DFT results

PET-OMat-S+D3(BJ) (machine-learned potential) predicts that zinc-blende CdTe [F-43m] has an average lattice thermal conductivity at room temperature of 5.316 W m⁻¹ K⁻¹ and an orientation-averaged phonon thermal conductivity at room temperature for isotopically pure material of 5.444 W m⁻¹ K⁻¹. Experiment gives it a thermal conductivity of 6.2 W/(m K).